Formula	Space group	System	Method	Calculated largest spacing between adjacent energy levels near the Fermi level [eV]	Calculated energy separation between the highest filled and lowest empty states [eV]
CrW2S4Se2	P3m1	-	LDA	0.602	0.602
In3Ga2P2As3	Cm	neutral In-on-Ga antisite (next to 3 As and 1 P), 30-atom cell	WC	0.260	0.260